| formula | space group | case | method | energy of formation [eV] |
|---|---|---|---|---|
| rhombohedral ordered Ge<sub>0.25</sub>Si<sub>0.75</sub> | R3, no. 146 | V<sub>Ge</sub><sup>0</sup> center (site 2 of 3), 24-site supercell, μ_Si at the Si-rich limit | SevenNet-0 (machine-learned potential) | 2.24 |